First-principles data

| formula | symmetry | system | method | remark | result |
|---|---|---|---|---|---|
| B in place of one Si atom 0.6 Å below the Ni-terminated δ-Ni2Si(100) surface | - | axes b < a < c | rev-vdW-DF2 | - | h_B above the clean-surface top atomic plane -0.66 Å; deviation of the boron atom from the regular lattice position 0.34 Å; minimum B–Ni interatomic distance 2.06 Å; B Bader charge -0.14 e; largest shift in a host atom's position 0.38 Å |
| third transition state in the aqueous cleavage of the Si-O bond of Si(OH)2F-OSiH3 (a cluster model of SiO2) by water (helped by F⁻) | - | 3 further explicit waters, etchant at 1 mol/L, associative path; at this point: Si-O breaks and H transfer | B3LYP-D4/C-PCM | - | d(Si–O) for the bond to the leaving group 1.911 Å; absolute value of the imaginary frequency 74 cm^-1 |
| amorphous InGaZnO4 | - | In atom (bonded to 5 O; 3.45 Å from the defect) at an O vacancy (charge 0; the missing O was bonded to 1 Ga and 2 Zn; nearest metals Zn at 1.6 Å, Ga at 1.7 Å, Zn at 1.8 Å, Zn at 2.7 Å and Zn at 3.3 Å) | r²SCAN | not checked against measurements; a learned potential made the glass; with the core hole its sign may differ | initial-state contribution to the In 1s binding energy shift from the average over In atoms in the defect-free film -0.07 eV; defect-induced initial-state shift in the In 1s binding energy of the same atom 0.00 eV |
| outward diffusive transport of N at the mixed Al–Sc termination of Al3Sc(111) | - | surface coverage of 4.6 N atoms per nm², 4 per supercell, most weakly adsorbed atom going from its most favorable site no deeper than 2.15 Å to its most favorable surface site, the rest left on the surface | RPBE on rescaled rev-vdW-DF2 geometries | not checked against measurements | overall activation energy (no ZPE) 0.66 eV |
| isolated system of one neutral germanium atom and one neutral selenium atom | - | lowest-energy spin-unrestricted solution found | scalar-relativistic r²SCAN | - | ⟨S^2⟩ at 0.6 Å separation 2.04; ⟨S^2⟩ at 0.7 Å separation 0.00; ⟨S^2⟩ at 0.8 Å separation 0.00; ⟨S^2⟩ at 0.9 Å separation 0.00; ⟨S^2⟩ at 1 Å separation 0.00; ⟨S^2⟩ at 1.1 Å separation 0.00 |
| the gas-phase reaction TaCpCl4 → TaCl4 + Cp | - | - | a collision-limit estimate on ωB97M-V//PBE0-D3(BJ) | not checked against measurements | log10 of an upper bound on the high-pressure rate constant in s⁻¹ at 200 °C -8.5; log10 of an upper bound on the high-pressure rate constant in s⁻¹ at 300 °C -3.3; log10 of an upper bound on the high-pressure rate constant in s⁻¹ at 400 °C 0.3 |
| a free-standing (100) film of 6 cation layers cut from non-polar orthorhombic (Pbcn) ZrO2 | - | indexed on a 5.0 × 5.6 × 5.2 Å cell, at -1.5% biaxial strain, bare | r²SCAN on r²SCAN+rVV10 geometries | not checked against measurements; the Pbcn crystal isn't quite a minimum; the film left that phase as it relaxed, and what it became depends on the search | slab excess energy over the equally strained bulk, divided by the combined area of both faces 1.354 J/m^2; energy relative to the unstrained bulk monoclinic (P21/c) phase 532.5 meV per cation; absolute vacuum-level difference between the two surfaces 0.01 eV |
| amorphous HfO2 with 6.7 OH/nm² | - | HfI4 adsorbed on a full inhibitor layer of aniline (bound by aniline + OH* → C6H6N* + H2O; 4.2 per nm²), in-plane cell area 1.19 nm², pressure of the gas 10 Pa | transition-state theory on optB88-vdW//r²SCAN+rVV10 | not checked against measurements; one patch of a glass that a learned potential made; with estimated vibrations | log10 θ_mol,eq (fractional, non-reactive) at 250 °C -7.9 |
| HfO2/nitrided SiO2 bilayer on a (001)-oriented silicon substrate | - | O atom (bonded to 2 Si at 1.62 Å with an angle of 127°; 2.7 Å into the amorphous SiO2 from the SiO2/HfO2 interface nearest the channel's lower face) in a stack | HSE06 | one small model of the interface | oxygen partial atomic charge (IAO scheme, ground state) -0.90 e |
| hydrogenated amorphous silicon carbonitride (SiCN:H) with 39% H (modelled as Si36N22C28H54) | - | one NH3 molecule | r²SCAN+rVV10 | not checked against measurements; the glass is a bond-switching model | binding energy at the deepest site in the host (free gas as zero, negative if bound, median across 5 cells) -0.58 eV; dissolution energy at the most favorable site including zero-point energy (referenced to the free gas, negative for binding, median across 5 cells) -0.49 eV |
| reaction of the HF2⁻ ion with Si(GeH3)2(OH)-H (a cluster model of SiGe) in water that breaks the Si-H bond | - | 1 M etchant, 3 more waters treated explicitly, associative channel | r²SCAN-D4/SMD//B3LYP-D4 | this method missed its lab check; the change with temperature is unreliable | per-bond log10 TST rate (rate in s⁻¹) for 1 M etchant at T = 80 °C 4.3 |
| cleavage of the GaCl2–SiH3O bond in gas-phase GaCl2(OSiH3) | - | - | CCSD(T)//ωB97X-D3(BJ) | not checked against measurements | dissociation energy at 0 K 4.58 eV |
| bare Ru(0001) | - | surface Ru atom (bonded to H and 9 Ru, and to 2 B of the adsorbate; level with the adsorbate-free surface's top heavy atom) beside reacted B2H6 (split into B2H5 (on Ru) and H (on Ru)), coverage 0.99 per nm² | r²SCAN ΔSCF on r²SCAN+rVV10 geometries | its lab check passed, but had no case like this; other products may be lower | binding energy of the Ru 3d5/2 photoemission line (zero at the Fermi level, calibrated using one measured line) 279.84 eV; Ru 3d5/2 BE shift from the substrate signal -0.16 eV; Ru 3d5/2 CLS in the initial-state approximation, relative to the substrate peak -0.24 eV; core-hole screening contribution to the Ru 3d5/2 BE shift relative to the substrate signal 0.08 eV |
| [Cd(C4H4O6)(H2O)5](aq) | - | capped trigonal prismatic, singlet, ligand bound by 1 alcohol OH and 1 carboxyl O, protonated at alcohol O and coordinated alcohol O; ligand, in any protonation state: L-tartrate | B3LYP-D4/C-PCM with 12 explicit outer waters | - | mean bond length from Cd to the ligand's alcohol OH 2.383 Å; mean Cd–O_carboxyl distance 2.399 Å; mean Cd–O(aqua) distance 2.403 Å; total number of HBs donated to the outer solvating waters 9; number of H-bonds accepted from outer-shell waters 6 |
| aqueous cleavage of the Al-N bond of Al(OH)2(H2O)-NHAl(OH)2(H2O) (a cluster model of AlN) by H2O2 (keeping its O-O bond) | - | 3 extra explicit H2O, [etchant] = 1 M, incoming ligand coordinates to the metal first | r²SCAN-D4/SMD//B3LYP-D4 | this method missed its lab check; the metal has fewer neighbors than in many solids, so may react far more easily than its film; the metal may hold too few waters; ωB97M-V's barriers on metals are below measured ones; forms with a further bridge, which can be much lower, were left out | Gibbs free energy of activation ΔG‡ at 25 °C for the greatest climb from the reactants or any previously reached minimum 58.1 kJ mol⁻¹; per-bond log10 TST rate (rate in s⁻¹) for 1 M etchant at T = 25 °C 2.6 |
| CH3N(C)CH2CN(CH)CH3_ads on nickel (111) | - | - | rev-vdW-DF2 | - | net charge of the adsorbed species by Bader analysis -0.71 e; change in work function due to adsorption of one adsorbate per 0.85 nm² -1.90 eV; highest-frequency harmonic mode of the adsorbate 3039 cm^-1 |
| TiN/AlN/TiN stack in short circuit ((0001)-oriented wurtzite film, N-terminated (111) electrodes) | - | tFE = 8 cation layers, TiN (rock salt) strained to the FE, abrupt interfaces, single domain | self-consistent HSE06 on r²SCAN+rVV10 geometries | the same calculation in HSE06 missed its lab check; an electrode reconstructed; sensitive to the k-mesh; a hybrid is unreliable in the metal | electron Schottky barrier height with polarization pointing away from the interface 2.75 eV; EC − EF at the interface that the polarisation points towards 3.23 eV; hole injection barrier at the electrode from which the polarization points away 2.93 eV; depth of the valence-band maximum below the electrode Fermi level (P toward the interface) 2.45 eV |
| Al5Mo | R-3c | cell and coordinates from the r²SCAN meta-GGA | LAK + Boltzmann transport with a constant mean free path | not checked against measurements | three-axis-averaged transverse orbital Δρ/ρ(0) at Bℓ = 100 T nm (ℓ the mean free path) 1.9 %; three-axis-averaged transverse orbital Δρ/ρ(0) at Bℓ = 1000 T nm (ℓ the mean free path) 33 %; ordinary (orbital) longitudinal magnetoresistance averaged over three axes at a field–mean-free-path product of 100 T nm 0.84 %; ordinary (orbital) longitudinal magnetoresistance averaged over three axes at a field–mean-free-path product of 1000 T nm 18 % |
| adsorbed CO on alpha-cristobalite SiO2(101), 4.9 single SiOH/nm² | - | 0.61 intact molecules per nm² | r²SCAN+rVV10 | - | energy cost of deforming the surface to its adsorbed geometry 0.03 eV; adsorbate strain energy (distortion/interaction analysis) 0.00 eV; interaction term of the adsorption energy, with adsorbate and surface in their deformed geometries -0.25 eV; nonlocal dispersion contribution to the adsorption energy -0.09 eV; ΔZPE of adsorption 0.03 eV; largest harmonic wavenumber of the adsorbed species 2212 cm^-1 |
| O at the Σ7 (321)[-111] symmetric tilt grain boundary in fcc Ir | - | substituting on the most compressed Ir site, one solute atom per 0.83 nm² | r²SCAN | this method missed its lab check; the solute relaxes over 1 Å off that site | segregation energy from substitutional solution in bulk iridium (negative when the solute is bound) -0.09 eV |
| RhCl(PF3)2 + H → Rh(PF3)2 + HCl reaction with all species adsorbed on Al/Rh-terminated RhAl(110) | - | - | r²SCAN+rVV10//rev-vdW-DF2 | the same calculation in rev-vdW-DF2 missed its lab check; only an estimate, as no saddle converged; the top lies below the separated reactants or products | transition-state energy relative to the separately adsorbed reactants 0.64 eV |
| TiN(001)/m-HfO2(010)/TiN(001) (+3.7 O/nm²) | - | N atom (bonded to 1 H at 1.04 Å and 3 Ti at 2.15 to 2.29 Å; bonded to the added H; 2.1 Å into the electrode from the electrode's outer plane) at interstitial H (2.7 Å into the electrode from the electrode's outer plane) in a stack | PBEsol ΔSCF on r²SCAN geometries | atoms' shifts narrowly missed their lab check; one small model of the interface | N 1s binding energy shift with respect to the same atom without the defect 0.58 eV; ΔEB^initial(N 1s) vs. the same atom without the defect 0.26 eV; final-state component of the N 1s CLS vs. the same atom in the defect-free cell 0.32 eV |
| diamond cubic silicon | - | N-Ge pair (N_Si–Ge_Si), charge 0, spin 1/2, about C3v symmetry, nucleus: Ge with 3 Si at 2.37 Å, part of the defect and with the most spin | PBEsol on HSE06 geometries | sensitive to the k-mesh; the isotropic part lacks core polarization | ⁷³Ge isotropic HF parameter a -57.9 MHz; uniaxial part (A∥ − A_iso)/2 of the Ge-73 hyperfine tensor -18.2 MHz |
| a free-standing (101) film of 4 cation layers cut from anatase (I41/amd) TiO2 | - | at +2% biaxial strain, bare | r²SCAN+rVV10 | not checked against measurements | mean cation q_Bader (cation layer 1 from the surface, two-face average) 2.31 e; mean cation q_Bader (cation layer 2 from the surface, two-face average) 2.36 e |